First-principles data

Crystal & System & Theory & Remark & Result \\
\hline
underdense amorphous InGaZnO4 of density 5.53 g/cm³ & O atom (bonded to 2 In and 1 Ga; 3.21 Å from the defect) at interstitial H (charge +1; as a hydroxyl; nearest metals In at 2.6 Å, In at 2.6 Å, In at 2.7 Å, Ga at 2.8 Å and Ga at 2.8 Å) & r²SCAN & not checked against measurements; a learned potential made the glass; includes a lasting rearrangement of the glass; without the cell's charged background, about 0.2 eV higher per unit of positive charge; with the core hole its sign may differ & initial-state chemical shift of the O 1s binding energy from its mean in the defect-free film -0.17 eV; O 1s binding energy shift in the initial-state approximation, relative to the same atom without the defect -0.14 eV \\
non-crystalline SiO2 with 4.1 surface OH groups per square nanometer & reaction O-H* + MoOCl4 → O-MoOCl3* + HCl at a full inhibitor layer of ethanol (bound by EtOH + OH* → C2H5O* + H2O; 3.4 per nm²), less one molecule per cell,, supercell area of 1.45 nm² & optB88-vdW//r2SCAN+rVV10 & not checked against measurements; one patch of a glass that a learned potential made; the slab has a lower form & energy change of reaction from isolated reactants to adsorbed products -0.48 eV \\